Simulation summary

We ran LAK on H on O's site in a stack of monoclinic HfO2(001) between Ti3AlC(001) electrodes (1.6 Å from the electrode's outer plane at interface 1, at a site bonded to 2 Hf + 1 Ti, 7.5×10¹³ per cm²) (remark: one site in one model; only its sign was checked against measurements) and found that its ΔΦ_B,n (> 0 when the effective work function increases) is 0.12 eV.